First-principles data

Q: What does HSE06 ΔSCF give for an N atom (bonded to 2 Si at 1.73 to 1.74 Å and 1 Ga at 1.88 Å; 2.9 Å from the defect's centre; 1.1 Å into the amorphous Si3N4 from the interface at the metal face (0001) of Al0.25Ga0.75N) at an N dangling bond (backed by two Si and one Ga) (charge -1; 1.3 Å into the amorphous Si3N4 from the interface at the metal face (0001) of Al0.25Ga0.75N) in a stack of Si3N4 on the polar planes of Al0.25Ga0.75N (remark: atoms' shifts narrowly missed their lab check; one small model of the interface; includes this model's interface dipole)?
A: The N 1s binding energy shift referenced to the average in the interior of defect-free Al0.25Ga0.75N is -1.06 eV.

Q: What does DFT-HSE06 give for a complex of an O interstitial defect and Zn on a lattice site in Si-I (N↑ − N↓ equivalent to 0 μB at q = 0 and 1 μB at q = -1, higher-lying local minimum at q = 0) (remark: such barriers missed their lab check, and real ones can be far lower)?
A: The non-radiative electron-capture barrier by Marcus theory, starting from charge state 0 is 0.00 eV and the ΔEb for h⁺ capture (Marcus), initial charge state -1 is 0.11 eV.

Q: What does r²SCAN+rVV10//rev-vdW-DF2 give for SiH3N(C(CH3)(NCH3))(CH3) adsorbed on Co/Si-terminated CoSi2(110) (remark: the same calculation in rev-vdW-DF2 missed its lab check on binding energies; some starts fell apart, so it may be short-lived)?
A: The Gibbs adsorption energy within the harmonic approximation at 200 °C and 10 Pa is 0.35 eV, the Gibbs adsorption energy within the harmonic approximation at 300 °C and 10 Pa is 0.67 eV and the Gibbs adsorption energy within the harmonic approximation at 400 °C and 10 Pa is 0.98 eV.

Q: What does DFT-r2SCAN give for an O atom (bonded to 2 In, 1 Ga and 1 Zn; 2.93 Å from the defect) at an O vacancy (charge +2; the missing O was bonded to 2 In and 2 Zn; nearest metals Zn at 2.3 Å, In at 2.3 Å, In at 2.3 Å, Zn at 2.8 Å and Zn at 3.2 Å) in amorphous In-Ga-Zn oxide (In:Ga:Zn = 1:1:2) (remark: such values missed their lab check; a learned potential made the glass)?
A: The electric quadrupole coupling constant C_Q of the O-17 nucleus is -2.04 MHz and the EFG tensor asymmetry is 0.78.

Task: estimate the DFT-r2SCAN result for Ta substituting for Al at the Σ3 (111)[1-10] symmetric tilt grain boundary in CsCl-type NiAl (1.76 solute atoms per nm²).
Answer: smallest distance between an tantalum atom and any nickel atom 2.60 Å, smallest distance between an tantalum atom and any aluminum atom 2.97 Å, Bader charge of the Ta solute 1.25 e and expansion normal to the boundary relative to the clean boundary 0.06 Å

Q: What does harmonic transition-state theory on RPBE//rev-vdW-DF2 give for Cl elimination from adsorbed SiHCl3 to adsorbed SiHCl2 on Si-terminated RhSi(011) (MnP-type, lattice axes b < a < c) carrying 20.2 Rh/nm² (surface cell area 1.58 nm²) (remark: an adsorbed state may be short-lived; it may split as it lands; the saddle is mainly another motion than the bond's breaking; the reactant is unbound in this method, so this means little)?
A: The lg(k_fwd/s⁻¹) at 200 °C is 9.0, the lg(k_fwd/s⁻¹) at 300 °C is 9.6 and the lg(k_fwd/s⁻¹) at 400 °C is 10.0.

Task: estimate the DFT-HSE06 result for C on O's site next to Ti on Hf's site in HfZrO4 (space group Pc) (polar orthorhombic phase, Hf and Zr in alternate (001) planes, charge +1, spin 1/2, on the O site with 2 Hf and 1 Zr at a mean 2.11 Å, about C1 symmetry, nucleus: O with 2 Zr at 2.00 to 2.08 Å and 1 Ti at 2.33 Å, 2.64 Å from the atom with the most spin) (remark: this charge is never the stable one).
Answer: isotropic hyperfine interaction with the oxygen-17 nucleus -13.0 MHz, electron–nuclear dipolar coupling constant T for ¹⁷O (A∥ = A_iso + 2T) -4.19 MHz, net spin within the atom's Voronoi cell 0.029 electrons, Ns↑ − Ns↓ in the atom's PAW sphere 0.002 electrons and net p-electron spin within the atom's projector augmented-wave sphere 0.020 electrons

Task: estimate the r²SCAN+rVV10 result for a single Al adatom at a B step (with a triangular microfacet), with W in every second site of its edge, of Al(111) (remark: the added element's arrangement is assumed).
Answer: energy at the lower step edge relative to the terrace -1.338 eV

Q: What does ωB97X-D3(BJ) give for the TiBr3 + GeH3Br abstraction channel of the gas-phase TiBr4 + GeH3 reaction?
A: The ΔSr(T = 298 K, P = 1 bar) is 20.8 J/(mol K) and the zero-point energy difference (products minus reactants) is 7.0 kJ/mol.

Q: What does r²SCAN ΔSCF on r²SCAN+rVV10 geometries give for an N atom (bonded to C and Mo; accepting an H bond from O; one of 2 alike) of intact adsorbed Mo(NtBu)2(NMe2)2 on amorphous Al2O3 surface at a coverage of 7.2 OH per nm² (θ = 0.45 nm⁻²) (remark: not checked against measurements; one small patch, and a learned potential made the glass; the surface is metastable, as it has a lower form; at best metastable, as a reacted form is lower; a bond of the surface opens)?
A: The core-level N 1s binding-energy shift (relative to N bonded to C and Mo in gaseous Mo(NtBu)2(NMe2)2) is 0.77 eV, the initial-state part of the N 1s shift (relative to N bonded to C and Mo in gaseous Mo(NtBu)2(NMe2)2) is 1.38 eV and the final-state (screening) part of the N 1s shift (relative to N bonded to C and Mo in gaseous Mo(NtBu)2(NMe2)2) is -0.61 eV.

Q: What does DFT-r2SCAN give for Zn,W co-doped antipolar orthorhombic Pbca ZrO2 with 6.25% Zn and 6.25% W on the cation sites (zero pressure, one Zr28Zn2W2O64 SQS) (remark: not checked against measurements)?
A: The pseudocubic short-axis length is 5.024 Å, the pseudocubic lattice parameter bpc, with apc ≤ bpc ≤ cpc is 5.085 Å and the long-axis lattice parameter of the pseudocubic cell is 5.247 Å.

Q: What does r²SCAN+rVV10 give for Zn and Zr co-doped wurtzite GaN (16.7% and 16.7% of cation sites, respectively) ((0001) film with εxx = εyy = 0% in the film plane, one Ga32Zn8Zr8N48 SQS supercell, all dipoles reversed together via the layered hexagonal structure) (remark: not checked against measurements)?
A: The transition-state energy for polarization switching, relative to the initial polar state is 363.0 meV per formula unit, the energy offset of the reversed-polarization state from the starting state, without dopant migration is -4.1 meV per formula unit and the half the switched polarization along c is 121.2 μC cm⁻².

Q: What does LAK on r²SCAN geometries give for an O atom (bonded to 4 Zn at 1.87 to 2.03 Å) in amorphous In-Ga-Zn oxide (In:Ga:Zn = 1:3:6) (defect-free, quenched sample 5) (remark: such values missed their lab check; a learned potential made the glass)?
A: The electric quadrupole coupling constant C_Q of the O-17 nucleus is -2.28 MHz.

Q: What does r²SCAN+rVV10//rev-vdW-DF2 give for CF(ads) → C(ads) + F(ads) on Ir(100) (remark: not checked against measurements)?
A: The surface reaction energy ΔE, each adsorbate in its own cell is -0.15 eV.

Q: What does DFT-HSE06 give for a complex of In on the Sn site and F on the O site in rutile SnO2 (charge +1, spin 1/2, about Cs symmetry, nucleus: Sn with 6 O at 2.04 to 2.09 Å, 4.79 Å from the atom with the most spin, mean of 2 alike) (remark: the isotropic part lacks core polarization)?
A: The principal ¹¹⁹Sn hyperfine coupling constant of smallest magnitude is 14.9 MHz, the A(¹¹⁹Sn) principal value (middle in magnitude) is 17.6 MHz and the principal ¹¹⁹Sn hyperfine coupling constant of largest magnitude is 17.6 MHz.

Task: estimate the DD-PBE0 result for F on O's site in amorphous In-Ga-Zn oxide (In:Ga:Zn = 2:3:1) (at an O site originally bonded to Ga at 1.86 Å, Zn at 2.05 Å, In at 2.10 Å, In at 2.30 Å) (remark: a learned potential made the glass; not checked against measurements; one site in one model).
Answer: Fermi level, counted upwards from the conduction band minimum, at which the ion takes two electrons and parts into a neutral O vacancy and a distant ion (charge +1) 0.12 eV